{"formula": "(11-20)-oriented Rb₂PtC₂ surface", "sg": "P-3m1, #164", "case": "thickness t = 5.5 Å", "xc": "r2SCAN", "ionization energy [eV]": 1.03}
{"formula": "YCoGa₅", "sg": "P4/mmm, #123", "case": "calcium dopant on an yttrium site, 1/4 substitution", "xc": "PBEsol", "density of states within about 0.4 eV of the Fermi level [states/eV per atom]": 0.342}